Computed values

Task: estimate the r2SCAN+rVV10 result for AlHf4Se8 (F-43m, #216).
Answer: net magnetic moment 0.00 μB/atom

Q: What does r2SCAN+D4 give for Si3C2S2 (P-4m2, #115)?
A: The net magnetic moment is 0.00 μB/atom.